Formula, System, Method, Remark, Ground-state QTAIM charge of Hf [e], Initial-state Hf 4f7/2 CLS range over like atoms (max − min) [eV]
bare monoclinic-phase HfO2 (-111) substrate, "surface Hf atom (bonded to 6 O, and to C of the adsorbate; 0.9 Å below the adsorbate-free surface's top heavy atom; one of 2 alike) beside the adsorbed product of the step CCTBA → CO* + C11H10Co2O5* (CCTBA dissociates at its Co-C bond), surface concentration Γ = 0.76 nm⁻²", r²SCAN on r²SCAN+rVV10 geometries, the product may have lower forms, 2.61, 0.15